DFT results

Task: estimate the LDA result for Cs2AuAs in Cmcm (-0.75% biaxial strain in the (001) plane) (remark: doubtful: it relaxed to a cell whose proportions differ from the given one's by over 8%).
Answer: computed band gap 0.6 eV

Task: estimate the OFR2 result for Nb2CN in Cmc21.
Answer: computed band gap 0.0 eV

Q: What does HSE06 give for Ga1 Hf2 Mn3 in R3̄m, #166 (ε_biax = +1% in the (0001) plane)?
A: The computed band gap is 0.0 eV.

Q: What does HSE06 give for Au1 Ca1 O2 in C2/m, #12 (keeping the SrAuO₂ lattice)?
A: The computed band gap is 2.5 eV.